orthorhombic GaAl2As2Sb [Imm2, orthorhombic], neutral As vacancy, pure-element reservoirs, 30-atom supercell
functional: optB88-vdW
remark: doubtful: it includes the strain energy of another functional's geometry
E_f: 3.4 eV

monoclinic Ca3Ga4Al2 [C2/m, monoclinic], neutral Ga vacancy (4-fold site), pure-element reservoirs, 27-atom supercell
functional: r2SCAN+SOC
remark: doubtful: it includes the strain energy of another functional's geometry
E_f: 1.5 eV

VWGeSi3 [Amm2], Hf substituting for W, 1 in 6
functional: DFT-HSE06
DOS within ~0.4 eV of EF: 0.240 states/eV per atom

rhombohedral Sr2Rh3Sn [R-3m, rhombohedral], Ca incorporated on the Sr sublattice, 1 in every 8 substituted
functional: DFT-HSE06
DOS within ~0.4 eV of EF: 0.399 states/eV per atom

monoclinic Ir3PtCu4 [C2/m, monoclinic], Mn incorporated on the Cu sublattice (next to 6 Cu and 6 Ir), 1 in every 16 substituted
functional: DFT-r2SCAN
unit-cell parameter a: 7.430 Å
b-axis lattice constant: 7.524 Å
c-axis lattice parameter: 5.291 Å
⟨d⟩ from the doped site to its 12 NNs: 2.671 Å
relative change in volume per atom: 0.570 %

hexagonal ZrFe6P4 [P-6m2, hexagonal], neutral Fe vacancy (4-fold site), pure-element reservoirs, 33-atom supercell
functional: DFT (LDA)
remark: doubtful: it includes the strain energy of another functional's geometry
E_f: 1.7 eV

CdI2-type CoBr2, nanosheet, 4 monolayers
functional: vdW-DF-cx+U+SOC
ionization potential (IP): 6.5 eV

orthorhombic BaCo2Ga5(100) [Immm, orthorhombic], 6.1 Å thick film
functional: DFT-r2SCAN
calculated bandgap: 0.0 eV

TiTaMn [I4mm], (110) surface, 10.7 Å film
functional: HISS
remark: doubtful: it includes the strain energy of another functional's geometry
γ_surf: 2.9 J m-2

TiCuAl6 [P4/mmm], Mg substituting for Ti, 1 in 4
functional: DFT-r2SCAN
DOS within ~0.4 eV of EF: 0.431 states/eV per atom

trigonal Ge2Sb2Se5 [P-3m1, trigonal]
functional: rev-vdW-DF2
V/N: 25 Å³ per atom

CsSrBr3 [R-3], neutral Xe interstitial, 30-atom cell, from the pure elements
functional: DFT-r2SCAN
E_f: 0.4 eV

orthorhombic HfSnO4 [Pmn21, orthorhombic], N incorporated on the O sublattice (next to 2 Hf and 1 Sn), 12.5% N-doped
functional: mBJ
M_tot per cell: 1 Bohr magnetons
largest single-site spin moment (m_max): 0.597 Bohr magnetons

hexagonal Ta9Ni2S6 [P-62m, hexagonal], Se incorporated on the S sublattice (4-fold site), 5.56% Se-doped
functional: DFT-HSE06
DOS within ~0.4 eV of EF: 0.288 states/eV per atom

monoclinic AcHO2 [P21/m, monoclinic]
functional: HSEsol
calculated minimum vertical band gap: 4.758 eV

tetragonal Ba4SbTe2Br [I4/mmm, tetragonal]
functional: DFT-r2SCAN
harmonic mean of the directional hole effective masses: 0.424 m_e

orthorhombic CsRbLi2Br4 [Imm2, orthorhombic]
functional: DFT-HSE06
remark: doubtful: it includes the strain energy of another functional's geometry
E_mix (ref. RbLiBr2 and CsLiBr2, both Immm): 2.712 meV atom⁻¹

monoclinic Ca3Cu3Zn8 [C2/m, monoclinic]
functional: HSE12s
DOS within ~0.4 eV of EF: 0.359 states/eV per atom

Sc2As2STe5, nanosheet
functional: revTPSS
remark: doubtful
electron affinity: 4.6 eV

tetragonal Cu4As(110) [I4/m, tetragonal], 8.2 Å thick film
functional: DFT-HSE06
DOS within ~0.2 eV of EF: 0.193 states/eV per atom

tetragonal Cd2SnSiAs4(100) [I-4, tetragonal], 14.9 Å thick film
functional: mBEEF
ionization potential (IP): 5.1 eV

Ga2Ti2O7 [P21/c], Al substituting for Ga, 1 in 8
functional: DFT-PBEsol
remark: doubtful: the cell isn't fully relaxed
energy of substitution: -2.8 eV

TiRuFeAl [F-43m], (110) surface, 4.2 Å film
functional: DFT (LDA)
total magnetic moment per atom: 0.4 μB/atom

trigonal TiNb3C2P2 [P3m1, trigonal]
functional: HSEsol
DOS within ~0.4 eV of EF: 0.220 states/eV per atom